Calculations on an In atom (bonded to 5 O; to 6 O without the defect; 2.50 Å from the defect) at an O vacancy holding one H (charge +1; as H on metal; the missing O was bonded to 2 In and 1 Zn; nearest metals Zn at 2.0 Å, In at 2.1 Å, In at 2.5 Å, Zn at 2.8 Å and Zn at 3.2 Å) in amorphous In-Zn-O with In:Zn = 1:5 with DFT (r2SCAN) (remark: such values missed their lab check, which had only other elements; a learned potential made the glass) yield a quadrupole coupling C_Q of ¹¹⁵In of 213 MHz and a field-gradient asymmetry η of 0.55.
Calculations on a Mg$_{In}$-V$_{In}$ pair in bixbyite In$_2$O$_3$ (on the In site with 6 O neighbours at a mean 2.18 Å and the In site with 6 O neighbours at a mean 2.19 Å, net spin 3 μB at charge +1 and 2 μB at charge 0) with DFT (r2SCAN) (remark: the same atoms are lower as another defect; the host also self-traps holes; such barriers missed their lab check, and real ones can be far lower) yield a classical capture barrier from the configuration-coordinate curves (hole capture at charge 0) of 0.01 eV and a Marcus capture barrier (hole capture at charge 0) of 0.02 eV.
With DFT-PBEsol, we obtain for the Nb-Al compound NbAl$_3$ (No. 139) (D022 structure, in shear on (001) along [010], other stresses relaxed) (remark: not checked against measurements; in r2SCAN an instability sets in before the peak) an engineering shear strain at the peak stress of 31.5 %.
With RPBE//r2SCAN+rVV10, we obtain for the etch step (*N)SiF3 + COF2(g) → *N(COF) + SiF4(g) (COF2 breaking the last Si-N back bond; once the site has reacted with 2 HF; the site also has a dative bond) on β-phase Si$_3$N$_4$ (0001) surface functionalized with NH$_2$ at 6.0 groups/nm² and NH at 6.0 groups/nm² (1.50 nm² cell) (remark: not checked against measurements; the reference surface relaxed to a lower form) an adsorption energy before reaction (negative if bound) of 0.08 eV and a reaction energy (from the separated reactants to the separated products, at the best site found) of -1.42 eV.
With HSE06-D3(BJ)//r2SCAN+rVV10, we obtain for the etch step (*Ge)GeF3 + H2O(g) → *GeH + GeF3(OH)(g) (H2O breaking the last Ge-Ge back bond; once the site has reacted with 2 F2) on Ge(100)-(2×1), with one F on each dimer atom (1.28 nm² cell) (remark: r2SCAN+rVV10 missed its lab check on barriers; a barrierless path may exist; a higher saddle may lie on the way; other bonds change too; the saddle covers only a later part of the step) an activation barrier (from the adsorbed state) of 1.48 eV and a transition-state energy (relative to the separated reactants) of 0.66 eV.
Calculations on a Li$_{Ga}$-Sc$_{Ga}$ pair in alpha-GaN (charge 0, spin 1, about Cs symmetry, nucleus: N with 2 Ga at 1.89 Å, 1 Li at 1.94 Å and 1 Sc at 2.02 Å, 3.29 Å from the atom with the most spin) with hybrid DFT (HSE06) yield a principal ¹⁴N hyperfine value (smallest in size) of 1.25 MHz, a principal ¹⁴N hyperfine value (middle in size) of 2.19 MHz, a principal ¹⁴N hyperfine value (largest in size) of 8.16 MHz and a core-polarization part of the isotropic ¹⁴N hyperfine coupling of -2.58 MHz.
Calculations on a Ga atom (neighbours O at 1.90, 1.92, 2.06 and 2.12 Å; H at 1.60 Å; nearest metal Zn at 2.86 Å; 1.6 Å from the defect) at interstitial H (charge -1; as H on metal; nearest metals Ga at 1.6 Å, In at 2.1 Å, Zn at 2.9 Å, Zn at 3.4 Å and Zn at 3.4 Å) in a-In–Ga–Zn–O with cation ratio In:Ga:Zn = 1:2:1 with DFT (r2SCAN) (remark: not checked against measurements; a learned potential made the glass; usually not the lowest form at this charge; includes a lasting rearrangement of the glass; without the cell's charged background, about 0.2 eV higher per unit of positive charge; with the core hole its sign may differ) yield an initial-state Ga 1s binding-energy shift (relative to its element's mean in the defect-free film) of 0.35 eV and an initial-state Ga 1s binding-energy shift (relative to the same atom without the defect) of 0.21 eV.
Calculations on the reaction Mo((CH3)3CN)2(N(CH3)2)2* → Mo((CH3)3CN)(N(CH3)2)2* + (CH3)3CN* on Mo(321) precovered with 3.0 N(CH3)2 per nm² (1.67 nm² cell) with r2SCAN+rVV10//rev-vdW-DF2 (remark: the same calculation in rev-vdW-DF2 missed its lab check on clean surfaces' barriers; the program warned about an electronic state; an adsorbed state may be short-lived; the saddle has no imaginary mode on a rigid slab) yield an activation barrier from the adsorbed reactant of 0.65 eV.
Calculations on decomposition of adsorbed CHCCHCHC to adsorbed CCHCHC and adsorbed CH on the Pt(111) surface with r2SCAN+rVV10//rev-vdW-DF2 (remark: the same calculation in rev-vdW-DF2 missed its lab check; the saddle has no imaginary mode on a rigid slab) yield an activation barrier from the adsorbed reactant of 1.27 eV.
Calculations on the reaction Sn(py)* + 4 F* → Sn vacancy + SnF4(py)(g) (py = pyridine) at a top Sn atom (originally bonded to 5 O and 1 F) on fluorinated rutile SnO2(110), with 9.3 F per nm² (1.29 nm² cell) with r2SCAN+rVV10 (remark: not checked against measurements; a state may be metastable; sensitive to the slab's thickness) yield a desorption energy of the etch product of 4.17 eV.
Calculations on monoclinic β-Ga$_2$O$_3$ (C2/m) with 8.33% of the Ga atoms replaced by P (3.2×10²¹ cm⁻³) (periodic array of neutral dopants, site beside 4 O, at the undoped r2SCAN lattice, site symmetry m, no spin-orbit coupling) with LAK on r2SCAN geometries (remark: not checked against measurements; another form is close in energy, and other methods may prefer it; one dopant per cell can't show mixed charge states) yield a number of free carriers per dopant in the host's bands of 0.00.
Calculations on the wet-chemical oxidation of the silicon–germanium bond in Si(GeH$_3$)(OH)F–GeH$_3$ (SiGe cluster model) by aqueous peracetic acid (3 further explicit waters, etchant at 1 mol/L, multistep oxidation) with r2SCAN-D4/SMD//B3LYP-D4 (remark: this method missed its lab check) yield a Gibbs energy of the reactant complex relative to the separated reactants (25 °C) of 16.6 kJ/mol, a Gibbs energy of the first transition state relative to the separated reactants (Si-O forms and H transfer, 25 °C) of 35.2 kJ/mol, a Gibbs energy of the intermediate relative to the separated reactants (adduct, 25 °C) of 27.5 kJ/mol, a Gibbs energy of the second transition state relative to the separated reactants (Ge-O forms, Si-Ge breaks and O-O breaks, 25 °C) of 19.1 kJ/mol and a Gibbs energy of the product complex relative to the separated reactants (25 °C) of -449.1 kJ/mol.
Calculations on the ligand transfer F* + NbCl5 → Cl* + NbFCl4, which hands Cl to a top Si atom (originally bonded to 3 O and 1 F) on amorphous SiO$_2$ film surface carrying 4.1 fluorine atoms per nm² (1.45 nm² cell) with ωB97M-V//r2SCAN+rVV10 (remark: not checked against measurements; one patch of a glass that a learned potential made; the surface is metastable, as it has a lower form) yield an adsorption energy before reaction (negative if bound) of -0.74 eV, a reaction energy (from the separated reactants to the separated products) of 0.26 eV, a reaction energy (from the separated reactants to the adsorbed products, before desorption) of -0.21 eV and a desorption energy of the gaseous product of 0.47 eV.
Calculations on the surface step SiH$_3$CH$_3$* → CH$_3$* + SiH$_3$* on Si-terminated tetragonal WSi$_2$(112) with a preadsorbed Br coverage of 6.4 nm⁻² (1.24 nm² cell) with harmonic transition-state theory on RPBE//rev-vdW-DF2 (remark: the surface itself rearranges; the layer has a lower arrangement that the search missed; the layer rearranges into a higher form than its reference, and a lower one may exist; only an estimate, as no saddle converged; the reactant is unbound in this method, so this means little) yield a log10 of the forward rate constant in s⁻¹ (200 °C) of -27.4, a log10 of the forward rate constant in s⁻¹ (300 °C) of -20.9 and a log10 of the forward rate constant in s⁻¹ (400 °C) of -16.4.
Calculations on the reactant complex of the gas-phase protolysis Pt(CH3)2(cod) + CH3CH(CH3)OH → Pt(CH3CH(CH3)O)(CH3)(cod) + CH4 (singlet; cod: 1,5-cyclooctadiene) with PW6B95-D3(BJ)//ωB97X-D3(BJ) (remark: not checked against measurements) yield an enthalpy at 298 K relative to the separated reactants of -29.3 kJ/mol.
Calculations on a shorted capacitor of polar (Pca21) ZrO2 (001) between Mo(110) electrodes (8 cation planes thick, bcc Mo strained to fit the film, abrupt single-domain model, polarization counted from cubic fluorite, with 1/2 H added for each outermost cation at its top interface, polarized away from the top interface) with HSE06 band edges on the r2SCAN+rVV10 line-up (remark: this method missed its lab check) yield an electron barrier (interface that the polarization points away from) of 1.97 eV, an electron barrier (interface that the polarization points toward) of 1.81 eV, a hole barrier (interface that the polarization points away from) of 3.58 eV and a hole barrier (interface that the polarization points toward) of 3.74 eV.
Calculations on a Ga atom (bonded to 4 O at 1.82 to 1.87 Å) in amorphous Ga-Zn-O with Ga:Zn = 2:1 (defect-free, quenched sample 5) with r2SCAN with semicore states (remark: such values missed their lab check; a learned potential made the glass; the sign means little, as η is near 1) yield a quadrupole coupling C_Q of ⁷¹Ga of -11.4 MHz.
With r2SCAN+rVV10, we obtain for one NH$_3$ molecule on free-standing monolayer h-BN with a pyrene-shaped 16-atom pore (four fused rings) whose 10 edge atoms are each terminated by one H (the relaxed defect's two sides differ, and one is called the upper, at the transition state for passing through) a longest N-H bond length in the molecule of 1.016 Å, a widening of the opening (mean in-plane move of the nearest atoms away from the guest) of -0.01 Å, a largest displacement of an atom of the sheet of 0.18 Å, a deformation energy of the sheet of 0.02 eV and a net spin moment of 0.00 μB.
With DFT (r2SCAN), we obtain for interstitial H in a non-crystalline In-Si-Zn mixed oxide (In:Si:Zn = 3:1:2 by moles of metal) (charge +1, as a hydroxyl whose O is bonded to In at 2.10 Å, In at 2.36 Å, In at 2.40 Å, with the next O 1.79 Å from H) (remark: a learned potential made the glass; this method's wavenumbers just missed their lab check) a harmonic O-H stretch wavenumber of 3484 cm-1, a O-H bond length of 0.978 Å and a Bader charge of H of 0.63 e.
With PW6B95-D3(BJ)//ωB97X-D3(BJ), we obtain for the gas-phase reaction MoO2(acac)2 + SiH(NH2)3 → MoH(O)(OSi(NH2)3)(acac)2 (second reactant: a molecular model of a hydride on nitride; surface modeled: silicon nitride; acac: acetylacetonate) (remark: not checked against measurements; a species has a lower, rearranged form) a reaction enthalpy at 298 K of -41.1 kJ/mol.
Calculations on an O atom (bonded to 1 In and 2 Ga; 2.46 Å from the defect) at an O vacancy holding two H (charge 0; as two H on metals; the missing O was bonded to 2 In, 1 Ga and 1 Zn; nearest metals In at 2.0 Å, In at 2.2 Å, Ga at 2.3 Å, Zn at 2.8 Å and Ga at 3.3 Å) in amorphous In-Ga-Zn oxide (In:Ga:Zn = 3:1:2) with HSE06 on r2SCAN geometries (remark: such values missed their lab check; a learned potential made the glass; includes a lasting rearrangement of the glass) yield a quadrupole coupling C_Q of ¹⁷O of 3.92 MHz.
Calculations on an N dangling bond (backed by two Si) with added F near the interface of Si3N4 on the polar faces of GaN (1.8 Å into the amorphous Si3N4 from interface 2, the N face, (000-1), of GaN against Si3N4) with DFT (r2SCAN) (remark: one site in one model; one charge is only metastable; the glass itself may hold the carrier; a lower structure may be missing; the passivant doesn't stay bonded at the defect; the defect moves or rebonds away from this site; the carrier is trapped on other atoms nearby; the same calculation in HSE06 missed its lab check) yield a transition level above valence band of GaN (+1/-1) of 0.13 eV.
Calculations on interstitial O in amorphous InGaZnO4 of low density (4.75 g/cm³) (at a site where it rests at charge 0 as a peroxide ion, with O bonded to Ga at 1.90 Å, In at 2.28 Å, and O bonded to Zn at 2.15 Å, In at 2.25 Å, In at 2.26 Å, Fermi level at the conduction band minimum, against ½O2) with DFT (r2SCAN) (remark: a learned potential made the glass; not checked against measurements, and a related check on crystals missed; one site in one model; includes a lasting rearrangement of the glass) yield a formation energy (charge -2) of -1.70 eV.
Calculations on a V$_{Y}$-H$_{i}$ pair in cubic Y$_2$O$_3$ (No. 206) (charge -1, spin 1/2, on the Y site with 6 O at a mean 2.28 Å, about C1 symmetry, nucleus: H with 1 O at 0.97 Å, part of the defect, 3.84 Å from the atom with the most spin) with DD-PBE0 on HSE06 geometries (remark: this charge is never the stable one) yield an isotropic ¹H hyperfine coupling a of 0.00 MHz, an axial ¹H hyperfine coupling b (A∥ = a + 2b) of 1.35 MHz and a net spin on the atom (in its Voronoi cell) of -0.001 electrons.
With PBE0-D3(BJ)/SMD//B3LYP-D4 with no outer waters, we obtain for the aqueous conversion of [Ce(H2NSO3)(H2O)8]²⁺ (tricapped trigonal prismatic, doublet, ligand bound by 1 sulfuryl O) to [Ce(H2NSO3)(H2O)7]²⁺ (tricapped trigonal prismatic, doublet, ligand bound by 1 amide N and 1 sulfuryl O) (balanced by liquid water; ligand, in any protonation state: sulfamate) (remark: not checked against measurements) a standard Gibbs energy change at 25 °C of 7.1 kJ/mol.
With HISS, we obtain for Te$_{i}$ in sphalerite-type CdTe (net spin 0 μB at charge +2 and 1 μB at charge +1) (remark: the same atoms are lower as another defect; this method missed its lab check) a transition level above valence band (+2/+1) of 0.21 eV and a transition level below conduction band (+2/+1) of 1.64 eV.
With HSE06 ΔSCF, we obtain for an In atom (bonded to 5 O at 2.05 to 2.21 Å; 1.8 Å from the defect's centre; 1.4 Å into the amorphous InGaZnO4 from the interface) at a Ga vacancy with added H (charge -2; 1.1 Å into the amorphous InGaZnO4 from the interface) in a stack of amorphous SiO2 on amorphous InGaZnO4 (model 2) (remark: atoms' shifts narrowly missed their lab check; one small model of the interface; includes a wider rearrangement of the stack; atoms move off their sites) a core-level In 3d binding-energy shift (relative to the same atom without the defect) of -1.49 eV.
Calculations on tetragonal SrTiO$_3$(001) with SrO termination, initially bare, after uptake of 2.5 HCl/nm² (1.21 nm² cell) with r2SCAN+rVV10 yield a mean Bader charge (added H bonded to 1 O) of 0.58 e and a mean H-O bond length (added H bonded to 1 O) of 0.982 Å.
With DD-PBE0 on HSE06 geometries, we obtain for a Ba$_{Hf}$-F$_{i}$ pair in m-HfO$_2$ (charge 0, spin 1/2, about C1 symmetry, nucleus: O with 3 Hf at 2.06 to 2.18 Å and 1 Ba at 2.52 Å, 4.79 Å from the atom with the most spin) (remark: a lower, rearranged state exists) an isotropic ¹⁷O hyperfine coupling a of -5.04 MHz, an axial ¹⁷O hyperfine coupling b (A∥ = a + 2b) of -2.55 MHz, a quadrupole coupling eQVzz/h of ¹⁷O of 0.41 MHz and a net spin on the atom (in its Voronoi cell) of 0.015 electrons.
Calculations on the reaction Mo(CO)6 → Mo(CO)5* + CO* (dissociative adsorption) on Ta(110) clean surface (1.23 nm² cell) with r2SCAN+rVV10 (remark: the saddle covers only a later part of the step; the saddle may be that of another motion) yield a Mo-C distance at the transition state (a bond that the reaction breaks) of 2.59 Å and a lower bound on the transition state's imaginary frequency of 68 cm-1.
Calculations on a Ca$_{Al}$-Sc$_{Al}$ pair in wurtzite AlN (No. 186) (charge 0, spin 1/2, about C1 symmetry, nucleus: Al with 4 N at 1.85 to 1.90 Å, 1.9 Å from the atom with the most spin) with hybrid DFT (HSE06) (remark: the isotropic part lacks core polarization) yield a principal ²⁷Al hyperfine value (smallest in size) of -26.8 MHz, a principal ²⁷Al hyperfine value (middle in size) of -29.1 MHz and a principal ²⁷Al hyperfine value (largest in size) of -29.9 MHz.
With G0W0@ωB97X-D3(BJ)//ωB97X-D3(BJ), we obtain for gaseous In(C5Me5) (name: (pentamethylcyclopentadienyl)indium) (remark: not checked against measurements) a binding energy of occupied level 2 (counted from the highest, with levels of like energy grouped) of 8.4 eV, a binding energy of occupied level 3 (counted from the highest, with levels of like energy grouped) of 11.4 eV, a binding energy of occupied level 4 (counted from the highest, with levels of like energy grouped) of 12.3 eV, a binding energy of occupied level 5 (counted from the highest, with levels of like energy grouped) of 12.3 eV, a binding energy of occupied level 6 (counted from the highest, with levels of like energy grouped) of 13.2 eV and a binding energy of occupied level 7 (counted from the highest, with levels of like energy grouped) of 13.8 eV.